Calculations on trigonal Ni2AgCuAl6 (#156) with DFT (PBEsol) yield an elastic stiffness constant C33 of 262.9 GPa, an elastic stiffness constant C44 of 79.03 GPa, a polycrystalline Poisson's ratio ν (Hill average) of 0.246, a longitudinal wave velocity of the polycrystalline aggregate of 6.642 km s⁻¹, a S-wave velocity of the polycrystalline material of 3.854 km s⁻¹ and an elastic Debye temperature θ_D of 520.3 K. With DFT (PBEsol), we obtain for tetragonal ordered BiSb2O4Br0.5Cl0.5 (#139) an elastic stiffness constant C33 of 91.21 GPa, an elastic stiffness constant C44 of 25.71 GPa, a polycrystalline Poisson's ratio ν (Hill average) of 0.282, a longitudinal wave velocity of the polycrystalline aggregate of 4.208 km s⁻¹, a S-wave velocity of the polycrystalline material of 2.318 km s⁻¹ and an elastic Debye temperature θ_D of 303.4 K. With DFT (PBEsol), we obtain for tetragonal Hf2Pt3Pd (#99) an elastic stiffness constant C33 of 318.3 GPa, an elastic stiffness constant C44 of 73.74 GPa and a polycrystalline Poisson's ratio ν (Hill average) of 0.396. With r2SCAN meta-GGA, we obtain for tetragonal PbCd3Se4 (#121) an elastic stiffness constant C33 of 52.70 GPa, an elastic stiffness constant C44 of 3.29 GPa, a polycrystalline Poisson's ratio ν (Hill average) of 0.448, a longitudinal wave velocity of the polycrystalline aggregate of 3.054 km s⁻¹, a S-wave velocity of the polycrystalline material of 0.941 km s⁻¹ and an elastic Debye temperature θ_D of 101.1 K. Calculations on rhombohedral Ti2V2W3 (#166) with DFT (PBEsol) yield an elastic stiffness constant C33 of 301.9 GPa, an elastic stiffness constant C44 of 72.41 GPa, a polycrystalline Poisson's ratio ν (Hill average) of 0.360, a longitudinal wave velocity of the polycrystalline aggregate of 5.104 km s⁻¹, a S-wave velocity of the polycrystalline material of 2.386 km s⁻¹ and an elastic Debye temperature θ_D of 325.0 K. With DFT (PBEsol), we obtain for tetragonal IrGa4Al (#140) an elastic stiffness constant C33 of 237.2 GPa, an elastic stiffness constant C44 of 15.90 GPa and a polycrystalline Poisson's ratio ν (Hill average) of 0.363. Calculations on tetragonal Pd4S (#114) with DFT (PBEsol) yield an elastic stiffness constant C33 of 232.2 GPa, an elastic stiffness constant C44 of 40.17 GPa, a polycrystalline Poisson's ratio ν (Hill average) of 0.378, a longitudinal wave velocity of the polycrystalline aggregate of 4.810 km s⁻¹, a S-wave velocity of the polycrystalline material of 2.133 km s⁻¹ and an elastic Debye temperature θ_D of 294.4 K. Calculations on VRh4Pt4 (I4/mmm) with DFT (PBEsol) yield an elastic stiffness constant C33 of 435.6 GPa, an elastic stiffness constant C44 of 181.9 GPa, a polycrystalline Poisson's ratio ν (Hill average) of 0.284, a longitudinal wave velocity of the polycrystalline aggregate of 5.431 km s⁻¹, a S-wave velocity of the polycrystalline material of 2.985 km s⁻¹ and an elastic Debye temperature θ_D of 410.8 K. With DFT (PBEsol), we obtain for tetragonal RhPt2Zn3 (#123) an elastic stiffness constant C33 of 268.1 GPa, an elastic stiffness constant C44 of 105.9 GPa and a polycrystalline Poisson's ratio ν (Hill average) of 0.391. With DFT (PBEsol), we obtain for tetragonal ZrZnGa2 (#123) an elastic stiffness constant C33 of 227.2 GPa, an elastic stiffness constant C44 of 74.74 GPa, a polycrystalline Poisson's ratio ν (Hill average) of 0.230, a longitudinal wave velocity of the polycrystalline aggregate of 5.359 km s⁻¹, a S-wave velocity of the polycrystalline material of 3.175 km s⁻¹ and an elastic Debye temperature θ_D of 413.7 K. Calculations on tetragonal Ti2NbCN2 (#139) with DFT (PBEsol) yield an elastic stiffness constant C33 of 685.8 GPa, an elastic stiffness constant C44 of 167.5 GPa, a polycrystalline Poisson's ratio ν (Hill average) of 0.224, a longitudinal wave velocity of the polycrystalline aggregate of 9.523 km s⁻¹, a S-wave velocity of the polycrystalline material of 5.679 km s⁻¹ and an elastic Debye temperature θ_D of 870.6 K. Calculations on MgRh4In3 (I4/mmm) with DFT (PBEsol) yield an elastic stiffness constant C33 of 246.5 GPa, an elastic stiffness constant C44 of 96.66 GPa and a polycrystalline Poisson's ratio ν (Hill average) of 0.291. With DFT (PBEsol), we obtain for HfZr3Pd2 (P4mm) an elastic stiffness constant C33 of 165.3 GPa, an elastic stiffness constant C44 of 70.32 GPa, a polycrystalline Poisson's ratio ν (Hill average) of 0.326, a longitudinal wave velocity of the polycrystalline aggregate of 4.708 km s⁻¹, a S-wave velocity of the polycrystalline material of 2.394 km s⁻¹ and an elastic Debye temperature θ_D of 298.1 K. With DFT (PBEsol), we obtain for Ba2Sr7 (P-3m1) an elastic stiffness constant C33 of 30.08 GPa, an elastic stiffness constant C44 of 5.94 GPa, a polycrystalline Poisson's ratio ν (Hill average) of 0.263, a longitudinal wave velocity of the polycrystalline aggregate of 2.577 km s⁻¹, a S-wave velocity of the polycrystalline material of 1.461 km s⁻¹ and an elastic Debye temperature θ_D of 129.0 K. With DFT (PBEsol), we obtain for tetragonal Nb4Mo (#87) an elastic stiffness constant C33 of 300.7 GPa, an elastic stiffness constant C44 of 24.95 GPa, a polycrystalline Poisson's ratio ν (Hill average) of 0.404, a longitudinal wave velocity of the polycrystalline aggregate of 5.256 km s⁻¹, a S-wave velocity of the polycrystalline material of 2.106 km s⁻¹ and an elastic Debye temperature θ_D of 276.2 K. Calculations on tetragonal Ti2Ni2Ga (#127) with DFT (PBEsol) yield an elastic stiffness constant C33 of 241.4 GPa, an elastic stiffness constant C44 of 82.14 GPa, a polycrystalline Poisson's ratio ν (Hill average) of 0.307, a longitudinal wave velocity of the polycrystalline aggregate of 6.132 km s⁻¹, a S-wave velocity of the polycrystalline material of 3.239 km s⁻¹ and an elastic Debye temperature θ_D of 453.3 K. Calculations on HfTi4S4Se6 (P3m1) with rVV10 yield an elastic stiffness constant C33 of 40.91 GPa, an elastic stiffness constant C44 of 12.27 GPa and a polycrystalline Poisson's ratio ν (Hill average) of 0.245. With DFT (PBEsol), we obtain for trigonal Zr3VIn2C2 (#156) an elastic stiffness constant C33 of 241.1 GPa, an elastic stiffness constant C44 of 85.70 GPa, a polycrystalline Poisson's ratio ν (Hill average) of 0.223, a longitudinal wave velocity of the polycrystalline aggregate of 5.927 km s⁻¹, a S-wave velocity of the polycrystalline material of 3.538 km s⁻¹ and an elastic Debye temperature θ_D of 456.2 K. Calculations on tetragonal Ta2NbGe2 (#127) with DFT (PBEsol) yield an elastic stiffness constant C33 of 279.1 GPa, an elastic stiffness constant C44 of 131.2 GPa, a polycrystalline Poisson's ratio ν (Hill average) of 0.296, a longitudinal wave velocity of the polycrystalline aggregate of 5.194 km s⁻¹, a S-wave velocity of the polycrystalline material of 2.796 km s⁻¹ and an elastic Debye temperature θ_D of 366.1 K. Calculations on rhombohedral V7Co6 (#166) with DFT (PBEsol) yield an elastic stiffness constant C33 of 408.5 GPa, an elastic stiffness constant C44 of 104.0 GPa, a polycrystalline Poisson's ratio ν (Hill average) of 0.279, a longitudinal wave velocity of the polycrystalline aggregate of 7.292 km s⁻¹, a S-wave velocity of the polycrystalline material of 4.040 km s⁻¹ and an elastic Debye temperature θ_D of 593.4 K. Calculations on SrLaPd2As2 (P-3m1) with DFT (PBEsol) yield an elastic stiffness constant C33 of 107.0 GPa, an elastic stiffness constant C44 of 33.77 GPa, a polycrystalline Poisson's ratio ν (Hill average) of 0.319, a longitudinal wave velocity of the polycrystalline aggregate of 4.241 km s⁻¹, a S-wave velocity of the polycrystalline material of 2.185 km s⁻¹ and an elastic Debye temperature θ_D of 258.4 K. Calculations on Cs5AuAs2 (R-3m) with DFT (PBEsol) yield an elastic stiffness constant C33 of 40.38 GPa, an elastic stiffness constant C44 of 3.87 GPa, a polycrystalline Poisson's ratio ν (Hill average) of 0.326, a longitudinal wave velocity of the polycrystalline aggregate of 2.179 km s⁻¹, a S-wave velocity of the polycrystalline material of 1.107 km s⁻¹ and an elastic Debye temperature θ_D of 109.5 K. With DFT (PBEsol), we obtain for tetragonal CaCu2As2 (#129) an elastic stiffness constant C33 of 146.5 GPa, an elastic stiffness constant C44 of 44.21 GPa, a polycrystalline Poisson's ratio ν (Hill average) of 0.330, a longitudinal wave velocity of the polycrystalline aggregate of 4.742 km s⁻¹, a S-wave velocity of the polycrystalline material of 2.391 km s⁻¹ and an elastic Debye temperature θ_D of 309.3 K. Calculations on tetragonal WRu3Si2 (#123) with HISS yield an elastic stiffness constant C33 of 560.9 GPa, an elastic stiffness constant C44 of 111.5 GPa and a polycrystalline Poisson's ratio ν (Hill average) of 0.307. With DFT (PBEsol), we obtain for tetragonal CaNi2Cu4 (#139) an elastic stiffness constant C33 of 247.3 GPa, an elastic stiffness constant C44 of 50.22 GPa, a polycrystalline Poisson's ratio ν (Hill average) of 0.323, a longitudinal wave velocity of the polycrystalline aggregate of 5.166 km s⁻¹, a S-wave velocity of the polycrystalline material of 2.642 km s⁻¹ and an elastic Debye temperature θ_D of 374.1 K. Calculations on trigonal Mg2B (#164) with DFT (PBEsol) yield an elastic stiffness constant C33 of 101.4 GPa, an elastic stiffness constant C44 of 22.17 GPa, a polycrystalline Poisson's ratio ν (Hill average) of 0.232, a longitudinal wave velocity of the polycrystalline aggregate of 7.662 km s⁻¹, a S-wave velocity of the polycrystalline material of 4.525 km s⁻¹ and an elastic Debye temperature θ_D of 595.5 K. With DFT (PBEsol), we obtain for Ca4PtAu (P4/mmm) an elastic stiffness constant C33 of 81.79 GPa, an elastic stiffness constant C44 of 8.27 GPa, a polycrystalline Poisson's ratio ν (Hill average) of 0.344, a longitudinal wave velocity of the polycrystalline aggregate of 3.398 km s⁻¹, a S-wave velocity of the polycrystalline material of 1.655 km s⁻¹ and an elastic Debye temperature θ_D of 181.1 K. With DFT (PBEsol), we obtain for hexagonal V4ZnAlC2 (#187) an elastic stiffness constant C33 of 303.7 GPa, an elastic stiffness constant C44 of 121.0 GPa, a polycrystalline Poisson's ratio ν (Hill average) of 0.220, a longitudinal wave velocity of the polycrystalline aggregate of 7.758 km s⁻¹, a S-wave velocity of the polycrystalline material of 4.650 km s⁻¹ and an elastic Debye temperature θ_D of 675.2 K. With DFT (PBEsol), we obtain for trigonal KGeO6I (#149) an elastic stiffness constant C33 of 51.30 GPa, an elastic stiffness constant C44 of 15.45 GPa, a polycrystalline Poisson's ratio ν (Hill average) of 0.279, a longitudinal wave velocity of the polycrystalline aggregate of 4.883 km s⁻¹, a S-wave velocity of the polycrystalline material of 2.703 km s⁻¹ and an elastic Debye temperature θ_D of 365.2 K. With DFT (PBEsol), we obtain for tetragonal Pd3Si (#82) an elastic stiffness constant C33 of 269.2 GPa, an elastic stiffness constant C44 of 51.03 GPa and a polycrystalline Poisson's ratio ν (Hill average) of 0.410. With DFT (PBEsol), we obtain for YCo2BGe (I4mm) an elastic stiffness constant C33 of 158.1 GPa, an elastic stiffness constant C44 of 123.1 GPa, a polycrystalline Poisson's ratio ν (Hill average) of 0.222, a longitudinal wave velocity of the polycrystalline aggregate of 6.126 km s⁻¹, a S-wave velocity of the polycrystalline material of 3.662 km s⁻¹ and an elastic Debye temperature θ_D of 512.1 K. Calculations on rhombohedral Zr6AlO (#148) with DFT (PBEsol) yield an elastic stiffness constant C33 of 208.1 GPa, an elastic stiffness constant C44 of 34.28 GPa, a polycrystalline Poisson's ratio ν (Hill average) of 0.342, a longitudinal wave velocity of the polycrystalline aggregate of 5.157 km s⁻¹, a S-wave velocity of the polycrystalline material of 2.524 km s⁻¹ and an elastic Debye temperature θ_D of 315.4 K.